DFT results

A free-standing (110) slab, 0.7 nm thick, of Ta (Im-3m) (3 atomic layers thick, top surface covered by an ordered oxygen overlayer at 6.5 atoms nm⁻², T = 300 K, current ∥ [001]) was studied in RPBE on rescaled r²SCAN geometries (remark: not checked against measurements), where its Sharvin conductance per width GSh/W at a Fermi-level offset of -0.2 eV equals 9.60 G₀/nm, its Sharvin conductance per width GSh/W at a Fermi-level offset of -0.1 eV equals 9.37 G₀/nm, its Sharvin conductance per width GSh/W at a Fermi-level offset of +0.1 eV equals 9.83 G₀/nm and its Sharvin conductance per width GSh/W at a Fermi-level offset of +0.2 eV equals 9.76 G₀/nm.
A free-standing (001) slab, 1.07 nm thick, of Si2 Ti1 (Fddd) (a < b < c setting, 5 atomic layers thick, ordered O adlayer on the top surface at 5.1 atoms/nm², T = 300 K, transport along [1-10]) was studied in RPBE on rescaled r²SCAN geometries (remark: not checked against measurements), where its ballistic conductance normalised to width equals 5.40 G₀/nm, its G_ballistic/A equals 0.389 ×10¹⁵ S/m², its area-normalized ballistic conductance relative to bulk equals 0.634 and its conductivity ratio σ/σ_bulk assuming equal, constant relaxation times equals 0.332.
Within PBEsol on rescaled r²SCAN geometries, a free-standing 1.17 nm thick (100) film of NbP (I41md) (7 atomic layers, 300 K, current along [001]) (remark: not checked against measurements; functionals differ widely on its moments; very sensitive to the Fermi level) is found to have a ballistic conductance normalised to width of 1.49 G₀/nm, a G_ballistic/A of 0.0992 ×10¹⁵ S/m², an area-normalized ballistic conductance relative to bulk of 3.70 and a conductivity ratio σ/σ_bulk assuming equal, constant relaxation times of 1.69.
Within RPBE on rescaled r²SCAN geometries, a free-standing (101) slab, 0.59 nm thick, of Si2 W1 (I4/mmm) ([010] transport at 300 K, 6 atomic layers, two Si-terminated surfaces with an as-cut outer Si–W interlayer distance of 0.99 Å) (remark: not checked against measurements) is found to have a Sharvin conductance per width GSh/W at a Fermi-level offset of -0.2 eV of 6.29 G₀/nm, a Sharvin conductance per width GSh/W at a Fermi-level offset of -0.1 eV of 6.84 G₀/nm, a Sharvin conductance per width GSh/W at a Fermi-level offset of +0.1 eV of 4.70 G₀/nm and a Sharvin conductance per width GSh/W at a Fermi-level offset of +0.2 eV of 3.27 G₀/nm.
A free-standing (100) slab, 1.24 nm thick, of Co1 Si2 (Fm-3m) (thickness 9 atomic layers, two Si-terminated surfaces, T = 300 K, I ∥ [001]) was studied in RPBE on rescaled r²SCAN geometries (remark: not checked against measurements), where its ballistic conductance normalised to width equals 14.9 G₀/nm, its G_ballistic/A equals 0.916 ×10¹⁵ S/m², its area-normalized ballistic conductance relative to bulk equals 1.16 and its conductivity ratio σ/σ_bulk assuming equal, constant relaxation times equals 0.943.
A free-standing (111) slab, 0.62 nm thick, of Ni1 Si2 (Fm-3m) (conduction along [10-1] at 300 K, slab of 6 atomic layers cleaved to leave Si 0.78 Å above the underlying Ni plane on each face, ordered array of 8 F adatoms per nm² on the upper face) was studied in RPBE on rescaled r²SCAN geometries (remark: not checked against measurements), where its ballistic conductance normalised to width equals 5.50 G₀/nm, its G_ballistic/A equals 0.673 ×10¹⁵ S/m², its area-normalized ballistic conductance relative to bulk equals 1.13 and its conductivity ratio σ/σ_bulk assuming equal, constant relaxation times equals 1.08.
Within PBEsol + non-self-consistent spin-orbit coupling on rescaled r²SCAN geometries, a free-standing 0.27 nm thick (110) film of Rh (Fm-3m) (2 atomic layers, 300 K, current along [001]) (remark: not checked against measurements) is found to have a ballistic conductance normalised to width of 4.76 G₀/nm, a G_ballistic/A of 1.38 ×10¹⁵ S/m², an area-normalized ballistic conductance relative to bulk of 0.588 and a conductivity ratio σ/σ_bulk assuming equal, constant relaxation times of 0.294.
Within GGA-PBEsol, a free-standing (110) slab, 1.2 nm thick, of Al1 Co1 (Pm-3m) (6 atomic layers thick, top surface covered by an ordered oxygen overlayer at 8.9 atoms nm⁻², T = 300 K, current ∥ [001]) (remark: not checked against measurements) is found to have a Sharvin conductance per width GSh/W at a Fermi-level offset of -0.2 eV of 11.1 G₀/nm, a Sharvin conductance per width GSh/W at a Fermi-level offset of -0.1 eV of 11.1 G₀/nm, a Sharvin conductance per width GSh/W at a Fermi-level offset of +0.1 eV of 10.3 G₀/nm and a Sharvin conductance per width GSh/W at a Fermi-level offset of +0.2 eV of 9.64 G₀/nm.